[RPBE] ordered Cd0.5Hg0.5Te0.875Se0.125 (P3m1) (remark: doubtful: it includes the strain energy of another functional's geometry): formation energy = -0.33 eV/atom
[PBE] ordered Sn0.5Ge0.5S (R-3m) (remark: doubtful: it includes the strain energy of another functional's geometry): formation energy = -0.29 eV/atom
[LDA] Ta3Ge2Si4 (Fmm2) (remark: doubtful: it includes the strain energy of another functional's geometry): formation energy = -0.39 eV/atom
[PBEsol] CuSc2Al3O8 (P1) (remark: doubtful: it includes the strain energy of another functional's geometry): formation energy = -2.95 eV/atom
[MACE-MPA-0 (machine-learned potential)] Ag2HfWS6 (R3): formation energy = -0.49 eV/atom
[RPBE] ordered Ba0.5Ca0.5CdSi (Pmm2): formation energy = -0.31 eV/atom
[PET-OMat-S (machine-learned potential)] ScGe2SbS5 (P3m1) (remark: doubtful: it includes the strain energy of another functional's geometry): formation energy = -0.66 eV/atom
[LDA] CoAgAl2 (P4/mmm), moments aligned ferromagnetically (remark: doubtful: it includes the strain energy of another functional's geometry): formation energy = -0.37 eV/atom